Computed values

According to r²SCAN, the bismuth manganese iron oxide Bi4MnFe3O12 (space group Cc, monoclinic) has a mass per unit volume of 8.36 g/cm^3, a formation energy ΔE_cp relative to the most competing phases of 26 meV atom⁻¹ and a cohesive energy of the solid of 4.54 eV atom⁻¹. According to r²SCAN, the titanium chromium carbide Ti3CrC (space group P4/mmm, tetragonal) has an enthalpy of formation of -0.31 eV atom⁻¹. According to r²SCAN, a (110)-oriented surface of copper oxide Cu8O11 (space group Fdd2, orthorhombic) has an E_vac − E_F of 6.01 eV. At the HSE06 level, the Cs-Ba-In-Sn compound Cs3BaInSn3 (space group C2/c, monoclinic) shows a computed smallest direct gap of 0.63 eV and a computed E_g^SOC of 0.47 eV. At the r2SCAN, harmonic level, the niobium oxide Nb2O3 (space group P4/m, tetragonal) shows a min ω_opt(Γ) (r2SCAN, < 0 if imaginary) of -278 cm^-1, a highest zone-centre mode frequency from r²SCAN, neglecting LO–TO splitting of 564 cm^-1, a lowest phonon frequency at cell-doubling wave vectors from r2SCAN (negative values denote imaginary modes) of -279 cm^-1, a softest unstable phonon frequency calculated with the r2SCAN functional (negative, or 0 if there is none) of -279 cm^-1 and a maximum phonon wavenumber at the r2SCAN level of 702 cm^-1. According to r2SCAN+U, the barium cobalt ruthenium oxide BaCo2RuO5 (space group P63mc, hexagonal) has a maximum local magnetic moment of 2.38 μB and a saturation magnetic polarisation J_s of 0.00 T. At the r²SCAN level, the lutetium zinc oxide Lu2Zn2O5 (space group I-42d, tetragonal) shows a magnetic moment of 0.00 μ_B/atom. According to r²SCAN, Cs4NaPbNS3 (space group P-1, triclinic) has a mass per unit volume of 4.02 g/cm^3, a formation energy ΔE_cp relative to the most competing phases of 51 meV atom⁻¹ and a cohesive energy of the solid of 3.02 eV atom⁻¹. At the r2SCAN+rVV10 level, the mercury beryllium telluride HgBeTe2 (space group P42/m, tetragonal) shows a mass per unit volume of 5.98 g/cm^3, a formation energy ΔE_cp relative to the most competing phases of 118 meV atom⁻¹ and a cohesive energy of the solid of 2.60 eV atom⁻¹. According to r²SCAN, the copper tungsten oxide Cu4WO5 (space group I4, tetragonal) has a magnetic moment of 0.00 μ_B/atom. According to r²SCAN, the thallium molybdenum oxide Tl2MoO6 (space group C2/c, monoclinic) has a mass per unit volume of 8.35 g/cm^3, a formation energy ΔE_cp relative to the most competing phases of 22 meV atom⁻¹ and a cohesive energy of the solid of 4.32 eV atom⁻¹. According to r²SCAN, the Cr-Cu-Ga compound Cr2Cu5Ga3 (space group P21/m, monoclinic) has an atomic volume of 12.9 A^3/atom. At the r²SCAN level, the barium lanthanum gallium arsenide BaLa2Ga2As4 (space group C2/c, monoclinic) shows a mass per unit volume of 5.70 g/cm^3, a formation energy ΔE_cp relative to the most competing phases of 95 meV atom⁻¹ and a cohesive energy of the solid of 4.18 eV atom⁻¹. According to r2SCAN+U, BaLaFe3O7 (space group Cmm2) has a G of 35 GPa and a Young's modulus E of 94 GPa. According to r2SCAN+U, Fe4Si5O5(PO4)(P2O7)5 (space group P1, triclinic) has an enthalpy of formation of -2.46 eV atom⁻¹. At the r²SCAN level, the calcium magnesium nitride CaMg2N2 (space group P-3m1, trigonal) shows a mass per unit volume of 2.96 g/cm^3, a formation energy ΔE_cp relative to the most competing phases of -48 meV atom⁻¹ and a cohesive energy of the solid of 4.00 eV atom⁻¹. At the PBEsol level, the Lu-Cr-Ga compound LuCr2Ga4 (space group I4/mmm, tetragonal) (remark: the magnetic order is undecided) shows a maximum local magnetic moment of 0.19 μB, a saturation magnetic polarisation J_s of 0.04 T, an absolute DOS spin polarization at E_F of 2 % and an E(lowest non-FM order) − E(FM) of 1 meV per magnetic atom. According to G₀W₀@HSE06 with spin-orbit coupling, the gallium tin antimonide GaSn3Sb (space group C2/m, monoclinic) (start: HSE06) has a G0W0 class margin of 0.26 eV, an E_inv (G0W0, negative for inverted bands) of -0.26 eV and a lasting inversion energy E_inv at the G_0W_0 level of -0.26 eV. According to r²SCAN, the strontium tin selenide SrSn2Se5 (space group C2/c, monoclinic) has a mass per unit volume of 5.23 g/cm^3, a formation energy ΔE_cp relative to the most competing phases of 45 meV atom⁻¹ and a cohesive energy of the solid of 3.49 eV atom⁻¹. According to an optimally tuned hybrid (PBE-based, with a spin-orbit correction), Cu2P4S11 (space group C2, monoclinic) has a computed E_g^dir − E_g (optimally tuned hybrid) of 0.12 eV. According to r²SCAN, a (10-16)-oriented surface of yttrium bismuth selenide Y2BiSe (space group P63/mmc, hexagonal) has an E_vac − E_F of 3.05 eV. According to r²SCAN, the Fe-Ga-Al compound FeGa2Al (space group P42/mnm, tetragonal) has a computed E_gap of 0.25 eV. At the r²SCAN level, Hf3V2O8 (space group P2/c) shows an atomic volume of 11.7 A^3/atom. According to r²SCAN, the titanium molybdenum nitride Ti2MoN4 (space group C2/m, monoclinic) has a mass per unit volume of 5.92 g/cm^3, a cohesive energy of the solid of 6.20 eV atom⁻¹ and a density of states at the Fermi energy of 0.25 per eV per atom.